Calculated properties

- AgGe2As3 [Cc]: r²SCAN formation energy per atom 0.02 eV atom⁻¹
- HfV2Ag2 [Cmcm]: HSE06 formation energy per atom 0.12 eV atom⁻¹
- Zr6C3O2 [C2/m]: LDA (remark: doubtful: it includes the strain energy of another functional's geometry) formation energy per atom -1.79 eV atom⁻¹
- NiAu4 [I4/m]: mBEEF (remark: doubtful: it includes the strain energy of another functional's geometry) formation energy per atom 0.05 eV atom⁻¹
- Ca2Pd6Sb3 [P-62m]: PET-OMat-S (machine-learned potential) formation energy per atom -0.61 eV atom⁻¹
- ordered Zr1.5Ti0.5B [Cm]: mBEEF formation energy per atom -0.43 eV atom⁻¹
- AgCuSn [F-43m]: OFR2 (remark: doubtful: it includes the strain energy of another functional's geometry) formation energy per atom 0.06 eV atom⁻¹
- Ir6Rh6TiAl3 [Fmm2]: LDA (remark: doubtful: it includes the strain energy of another functional's geometry) formation energy per atom -0.50 eV atom⁻¹
- Cd3SSe2 [P63mc]: PBEsol formation energy per atom -0.59 eV atom⁻¹
- BaAg2VSe2S2 [C2]: r²SCAN (remark: doubtful: it includes the strain energy of another functional's geometry) formation energy per atom -1.00 eV atom⁻¹
- ordered BeSn0.5Si0.5SbAs [P1]: LDA (remark: doubtful: it includes the strain energy of another functional's geometry) formation energy per atom -0.04 eV atom⁻¹
- Hg2Zn3Te5 [R3m]: PET-OMAD-S (machine-learned potential) formation energy per atom -0.28 eV atom⁻¹
- Zr2TiS6 [C2/m]: r²SCAN (remark: doubtful: it includes the strain energy of another functional's geometry) formation energy per atom -1.69 eV atom⁻¹
- ordered Sn0.25Si1.75C [Cm]: WC (remark: doubtful: it includes the strain energy of another functional's geometry) formation energy per atom 0.36 eV atom⁻¹
- TlIn7Te4 [Cm]: PET-OMAD-S (machine-learned potential) formation energy per atom -0.17 eV atom⁻¹
- ZrSbSe [Immm]: PBEsol formation energy per atom -0.98 eV atom⁻¹